DFT results

formula & symmetry & method & calculated E$_g$ (direct) [eV] \\
\hline
uranyl metaborate & C2 & HSE06+D3(BJ) & 4.781 \\
MgAgCl$_3$ & R$\bar{3}$ & r²SCAN+D4 & 3.767 \\